Within PBEsol + Kubo-Greenwood, randomly placed O atoms on N sites in ZrN (space group Fm-3m) (12.0 per 100 lattice sites, or 24% of the N sites, atoms at rest, averaged over directions) (remark: not checked against measurements) is found to have a residual resistivity of 21.6 μΩ cm and a residual resistivity per defect concentration of 1.8 μΩ cm per % of sites.

Ge randomly substituted for Si in tungsten disilicide (WSi2) (space group #139) (Si-site fraction 18%, overall site fraction 12.2/100, no phonons, direction-averaged) was studied in r²SCAN + Kubo-Greenwood on PBEsol geometries (remark: not checked against measurements; the extrapolation to zero broadening is over 20% unsure; the cells have too few levels near the Fermi level for a sure extrapolation; unreliable and perhaps mostly an artifact, as the method gives even the perfect crystal a sizable resistivity; the host has few or slow carriers, so it may be off severalfold), where its residual resistivity equals 2.7 μΩ cm and its residual resistivity per defect concentration equals 0.22 μΩ cm per % of sites.

Within LDA + Kubo-Greenwood on PBEsol geometries, a random distribution of nitrogen vacancies in hafnium mononitride (HfN) (space group #225) (N-site fraction 6%, overall site fraction 2.9/100, no phonons, direction-averaged) (remark: not checked against measurements) is found to have a residual resistivity of 29.7 μΩ cm and a residual resistivity per defect concentration of 10 μΩ cm per % of sites.

Within r²SCAN + Kubo-Greenwood on PBEsol geometries, a random distribution of aluminum vacancies in Ni2Al3 (space group #164) (Al-site fraction 10%, overall site fraction 6.0/100, no phonons, direction-averaged) (remark: not checked against measurements) is found to have a residual resistivity of 56.4 μΩ cm and a residual resistivity per defect concentration of 9.4 μΩ cm per % of sites.

Within r²SCAN + Kubo-Greenwood on PBEsol geometries, Al randomly substituted for Ti in titanium (Ti) (space group #194) (concentration of 6.2 per 100 host sites, no thermal vibrations, isotropic average) (remark: not checked against measurements) is found to have a residual resistivity of 86.5 μΩ cm and a residual resistivity per defect concentration of 14 μΩ cm per % of sites.

Al randomly substituted for W in ditungsten nitride (W2N) (space group #141) (W-site fraction 5%, overall site fraction 3.1/100, no phonons, direction-averaged) was studied in r²SCAN + Kubo-Greenwood on PBEsol geometries (remark: not checked against measurements), where its residual resistivity equals 59.4 μΩ cm and its residual resistivity per defect concentration equals 19 μΩ cm per % of sites.

Within LDA + Kubo-Greenwood on PBEsol geometries, Sc randomly substituted for Al in Al2Sc (space group #227) (Al-site fraction 9%, overall site fraction 5.9/100, no phonons, direction-averaged) (remark: not checked against measurements) is found to have a residual resistivity of 129 μΩ cm and a residual resistivity per defect concentration of 22 μΩ cm per % of sites.

Within LDA + Kubo-Greenwood on PBEsol geometries, site-exchange disorder in scandium trialuminide (Al3Sc) (space group #221) (direction-averaged, atomic motion neglected, long-range order 0.00, ordered limit 1, random limit 0) (remark: not checked against measurements; the lattice partly rebuilt itself on relaxing; a cell changed shape, which a film might not allow) is found to have a residual resistivity of 99.1 μΩ cm.

Within PBEsol + Kubo-Greenwood, a random distribution of silicon vacancies in titanium disilicide (TiSi2) (space group #70) (Si-site fraction 9%, overall site fraction 6.2/100, no phonons, direction-averaged) (remark: not checked against measurements) is found to have a residual resistivity of 109 μΩ cm and a residual resistivity per defect concentration of 18 μΩ cm per % of sites.

A random distribution of tantalum vacancies in tantalum disilicide (TaSi2) (space group #180) (Ta-site fraction 37%, overall site fraction 12.2/100, no phonons, direction-averaged) was studied in PBEsol + Kubo-Greenwood (remark: not checked against measurements), where its residual resistivity equals 180 μΩ cm and its residual resistivity per defect concentration equals 15 μΩ cm per % of sites.

the amorphous phase of Rh65B35 (prepared by melt quenching, static atoms) was studied in r²SCAN + Kubo-Greenwood on PBEsol geometries (remark: this method missed its lab check on glasses; not fully relaxed; a learned potential made the glass), where its residual resistivity equals 106 μΩ cm.

Randomly placed Mo atoms on Al sites in RuAl (space group Pm-3m) (6.1 per 100 lattice sites, or 12% of the Al sites, atoms at rest, averaged over directions) was studied in PBEsol + Kubo-Greenwood (remark: not checked against measurements), where its residual resistivity equals 36.1 μΩ cm and its residual resistivity per defect concentration equals 5.9 μΩ cm per % of sites.

P randomly substituted for Si in cobalt disilicide (CoSi2) (space group #225) (Si-site fraction 4%, overall site fraction 2.9/100, no phonons, direction-averaged) was studied in LDA + Kubo-Greenwood on PBEsol geometries (remark: not checked against measurements; the extrapolation to zero broadening is over 20% unsure; may be somewhat high, as the method gives the perfect crystal a resistivity too), where its residual resistivity equals 2.5 μΩ cm and its residual resistivity per defect concentration equals 0.86 μΩ cm per % of sites.

C atoms randomly occupying interstitial sites in ruthenium metal (Ru) (space group #194) (concentration of 3.1 per 100 host sites, no thermal vibrations, isotropic average) was studied in PBEsol + Kubo-Greenwood (remark: not checked against measurements), where its residual resistivity equals 9.7 μΩ cm and its residual resistivity per defect concentration equals 3.1 μΩ cm per % of sites.

Within r²SCAN + Kubo-Greenwood on PBEsol geometries, randomly placed Si vacancies in TiSi (space group Pnma) (3.1 per 100 lattice sites, or 6% of the Si sites, atoms at rest, averaged over directions) (remark: not checked against measurements; may be somewhat high, as the method gives the perfect crystal a resistivity too; the host has few or slow carriers, so it may be off severalfold) is found to have a residual resistivity of 140 μΩ cm and a residual resistivity per defect concentration of 45 μΩ cm per % of sites.

Within PBEsol + Kubo-Greenwood, the amorphous phase of Mo80P20 (prepared by melt quenching, static atoms) (remark: the same calculation in r2SCAN missed its lab check on glasses; a learned potential made the glass) is found to have a residual resistivity of 126 μΩ cm.

Within LDA + Kubo-Greenwood on PBEsol geometries, Cl randomly substituted for Rh in rhodium aluminide (RhAl) (space group #221) (Rh-site fraction 6%, overall site fraction 2.8/100, no phonons, direction-averaged) (remark: not checked against measurements; many defects may have changed form on relaxing) is found to have a residual resistivity of 143 μΩ cm and a residual resistivity per defect concentration of 51 μΩ cm per % of sites.

Within r²SCAN + Kubo-Greenwood on PBEsol geometries, a random distribution of lithium vacancies in Al3Li (space group #221) (Li-site fraction 23%, overall site fraction 5.8/100, no phonons, direction-averaged) (remark: not checked against measurements; the extrapolation to zero broadening is over 20% unsure) is found to have a residual resistivity of 1.3 μΩ cm and a residual resistivity per defect concentration of 0.23 μΩ cm per % of sites.

Within r²SCAN + Kubo-Greenwood on PBEsol geometries, Si randomly substituted for Ni in nickel disilicide (NiSi2) (space group #225) (Ni-site fraction 17%, overall site fraction 5.8/100, no phonons, direction-averaged) (remark: not checked against measurements; a cell changed shape, which a film might not allow) is found to have a residual resistivity of 86.5 μΩ cm and a residual resistivity per defect concentration of 15 μΩ cm per % of sites.

the amorphous phase of WC (prepared by melt quenching, static atoms) was studied in r²SCAN + Kubo-Greenwood on PBEsol geometries (remark: this method missed its lab check on glasses; some light atoms bonded to each other; a learned potential made the glass), where its residual resistivity equals 195 μΩ cm.

Within LDA + Kubo-Greenwood on PBEsol geometries, site-exchange disorder in Al2Lu (space group #227) (direction-averaged, atomic motion neglected, long-range order 0.76, ordered limit 1, random limit 0) (remark: not checked against measurements) is found to have a residual resistivity of 117 μΩ cm.

the amorphous phase of TiC (prepared by melt quenching, static atoms) was studied in PBEsol + Kubo-Greenwood (remark: the same calculation in r2SCAN missed its lab check on glasses; some light atoms bonded to each other; not fully relaxed; a learned potential made the glass), where its residual resistivity equals 231 μΩ cm.

A random distribution of aluminum vacancies in titanium trialuminide (Al3Ti) (space group #139) (D0₂₂ structure, 6.2 defects per 100 lattice sites, i.e. 8% of the Al sublattice, static lattice, directionally averaged) was studied in r²SCAN + Kubo-Greenwood on PBEsol geometries (remark: not checked against measurements), where its residual resistivity equals 107 μΩ cm and its residual resistivity per defect concentration equals 17 μΩ cm per % of sites.

Within PBEsol + Kubo-Greenwood, a random distribution of scandium vacancies in scandium monosilicide (ScSi) (space group #63) (Sc-site fraction 12%, overall site fraction 6.2/100, no phonons, direction-averaged) (remark: not checked against measurements) is found to have a residual resistivity of 140 μΩ cm and a residual resistivity per defect concentration of 22 μΩ cm per % of sites.

Within PBEsol + Kubo-Greenwood, a random distribution of molybdenum vacancies in Mo3Al (space group #223) (Mo-site fraction 8%, overall site fraction 6.2/100, no phonons, direction-averaged) (remark: not checked against measurements) is found to have a residual resistivity of 152 μΩ cm and a residual resistivity per defect concentration of 24 μΩ cm per % of sites.

Within PBEsol + Kubo-Greenwood, C atoms randomly occupying interstitial sites in nickel monosilicide (NiSi) (space group #62) (c = 3.1/100 per lattice site, initialized at the position found in a DFT site search, static ions, averaged over current directions) (remark: not checked against measurements; the interstitials may not be on their most stable site; another site could change it twofold or more) is found to have a residual resistivity of 72.3 μΩ cm and a residual resistivity per defect concentration of 23 μΩ cm per % of sites.

Within LDA + Kubo-Greenwood on PBEsol geometries, P randomly substituted for Rh in rhodium metal (Rh) (space group #225) (concentration of 5.8 per 100 host sites, no thermal vibrations, isotropic average) (remark: not checked against measurements) is found to have a residual resistivity of 24.4 μΩ cm and a residual resistivity per defect concentration of 4.2 μΩ cm per % of sites.

A random distribution of nitrogen vacancies in tantalum mononitride (TaN) (space group #187) (N-site fraction 24%, overall site fraction 11.8/100, no phonons, direction-averaged) was studied in PBEsol + Kubo-Greenwood (remark: not checked against measurements; unreliable and perhaps mostly an artifact, as the method gives even the perfect crystal a sizable resistivity; the host has few or slow carriers, so it may be off severalfold), where its residual resistivity equals 476 μΩ cm and its residual resistivity per defect concentration equals 40 μΩ cm per % of sites.

amorphous Ru80P20 (melt-quenched, atoms at rest) was studied in PBEsol + Kubo-Greenwood (remark: the same calculation in r2SCAN missed its lab check on glasses; a learned potential made the glass), where its residual resistivity equals 125 μΩ cm.

Within r²SCAN + Kubo-Greenwood on PBEsol geometries, the amorphous phase of Rh2Si (prepared by melt quenching, static atoms) (remark: this method missed its lab check on glasses; a learned potential made the glass) is found to have a residual resistivity of 144 μΩ cm.

Within r²SCAN + Kubo-Greenwood on PBEsol geometries, H atoms randomly occupying interstitial sites in aluminum (Al) (space group #225) (concentration of 12.0 per 100 host sites, no thermal vibrations, isotropic average) (remark: not checked against measurements) is found to have a residual resistivity of 9.0 μΩ cm and a residual resistivity per defect concentration of 0.75 μΩ cm per % of sites.

Within PBEsol + Kubo-Greenwood, Si randomly substituted for Cr in trichromium silicide (Cr3Si) (space group #223) (Cr-site fraction 8%, overall site fraction 6.2/100, no phonons, direction-averaged) (remark: not checked against measurements) is found to have a residual resistivity of 74.3 μΩ cm and a residual resistivity per defect concentration of 12 μΩ cm per % of sites.